DFT results

* tetragonal rutile tin(IV) oxide, hole carriers: HSE06 + SOC Seebeck coefficient S at T = 300 K and doping concentration 1e+18 cm⁻³ 538 μV/K, Seebeck coefficient S at T = 300 K and doping concentration 1e+19 cm⁻³ 341 μV/K, Seebeck coefficient S at T = 300 K and doping concentration 1e+20 cm⁻³ 162 μV/K, Seebeck coefficient S at T = 300 K and doping concentration 1e+21 cm⁻³ 52 μV/K